Calculated properties

K2NiF4-type AgCs2F4(0 0 1) surface (space group I4/mmm), slab thickness = 7.4 Å
functional: GGA-PBE
surface formation energy: 0.08 J/m²

rutile TiO2 (space group P42/mnm), (001) surface, 7.4 Å film
functional: MACE-MPA-0 (machine-learned potential)
surface formation energy: 1.44 J/m²
observed: TiO2 (rutile, P42/mnm): mean surface energy = 2.2 J/m² (surface enthalpy)

orthorhombic aluminum niobate(0 1 0) surface (space group Pbcn), slab thickness = 11.3 Å
functional: MACE-MPA-0 (machine-learned potential)
surface formation energy: 0.87 J/m²

rhombohedral ordered PbS0.6Se0.4(11-20) surface (space group R-3m), slab thickness = 8.5 Å
functional: PET-OMat-S (machine-learned potential)
surface formation energy: 0.24 J/m²